Simulation summary

AlZrHf2 in No. 25, +1.6% biaxial strain in the (010) plane, other dimensions held by PBEsol -> mean distance to the nearest neighbour 3.037 Å, shortest distance from Zr to its first shell of neighbours 3.041 Å, longest distance from Zr to its first shell of neighbours 3.172 Å
In2Cd2O5 in No. 194, on the lattice of Zn2In2O5 by PBE -> mean distance to the nearest neighbour 2.092 Å, mean distance from the Cd site to its 4 nearest neighbours 2.118 Å
InScN2 in No. 12, +3% biaxial strain in the (001) plane, other dimensions held by PBEsol -> mean distance to the nearest neighbour 2.292 Å, shortest distance from In to its first shell of neighbours 2.296 Å, longest distance from In to its first shell of neighbours 2.394 Å
GaInP2 in No. 115, on the lattice of InGaAs2 by LDA -> mean distance to the nearest neighbour 2.491 Å, mean distance from the P site to its 4 nearest neighbours 2.525 Å